Calculated properties

According to HSE06, the (100) surface of GeIrMg (P4/nmm) (6.1 Å thick layer) has a mean density of states in a window of roughly ±0.2 eV centred on E_F of 0.401 states/eV per atom.

According to r2SCAN, the (101) surface of Ga3Nb4Ta (I4/mcm) (9.1 Å thick layer) has a work function of 4.14 eV.

At the r2SCAN level, the (001) surface of HfSbTi2 (Cmcm) (3.9 Å thick layer) shows an average distance from each atom to its closest neighbor of 2.787 Å, a z_max − z_min of the slab's atomic positions of 2.988 Å and a shortest interatomic distance of 2.669 Å.

According to PBEsol+DMFT, Zn on the Mn site (Zn_Mn) in MnRuSnTi (F-43m) (1 in every 8 substituted) has a largest long-lived d-shell local moment in the paramagnetic state of 2.736 Bohr magnetons and a largest instantaneous d-shell magnetic moment of 3.066 Bohr magnetons.

At the r2SCAN+rVV10 level, Mn on the Mo site (Mn_Mo) in MoNb3 (Fm-3m) (1 in every 8 substituted) shows a substitution energy E_sub of 0.64 eV.

At the HSE06 level, Co4Pd3Pt3Ni2 (P1) (remark: doubtful: it includes the strain energy of another functional's geometry) shows an alloy formation enthalpy from the Cm parent compounds Co2Pd3Ni and Co2Pt3Ni of 2.973 meV/atom.

At the HSE12s level, the (100) surface of Ca2Cu2Ga (C2/c) (13.7 Å film) shows a calculated E_g of 0.00 eV.

At the BEEF-vdW level, a neutral Mn-on-Ga antisite in Ti2MnRh2CuGa2 (P-4m2) (32-atom cell, from the pure elements) (remark: doubtful: it includes the strain energy of another functional's geometry) shows an energy of formation of 1.29 eV.

According to HSE06, the (100) surface of CaGa2Pt2 (I4/mmm) (6.1 Å thick layer) has a work function of 3.82 eV.

According to r2SCAN, a neutral Al-on-Ni antisite defect (Al_Ni) (next to 3 Al and 9 Ni) in nickel monoaluminide (P-3m1) (supercell size: 54 atoms) has a mean density of states in a window of roughly ±0.4 eV centred on E_F of 0.745 states/eV per atom, a spin polarization near the Fermi level of -37.81 % and a max. atomic spin moment m_s of 0.838 Bohr magnetons.

At the mTASK level, Pd substituting for Zn in ZnO (F-43m) (1 in 16) shows a net μ_spin per cell of 2 Bohr magnetons and a max. atomic spin moment m_s of 1.220 Bohr magnetons.

According to r2SCAN, a (10-10) slab of AuCo3Sn2 (ca. 11 Å thick, in the ordered crystal's own setting) has a total magnetic moment per atom of 0.71 μ_B/atom.

According to rVV10, Mg on the Pt site (Mg_Pt) in 1T-platinum diselenide (1 in every 9 substituted) has a mean density of states in a window of roughly ±0.4 eV centred on E_F of 0.333 states/eV per atom.

At the HSE06 level, the neutral O vacancy (V_O) in Cu2LaLuO2Se2 (P4mm) (relative to the pure elements, supercell of 32 atoms) (remark: doubtful: it includes the strain energy of another functional's geometry) shows an energy of formation of 6.32 eV.

At the PBEsol level, the (11-20) surface of CoNi5 (P-6m2) (3.7 Å thick layer) shows a mean density of states in a window of roughly ±0.2 eV centred on E_F of 1.707 states/eV per atom, a spin polarization near the Fermi level of -74.91 % and a max. atomic spin moment m_s of 1.979 Bohr magnetons.

At the PBEsol level, the (110) surface of MoO4Zr (I4_1/amd) (3.5 Å thick layer) shows a total magnetic moment per atom of 0.21 μ_B/atom.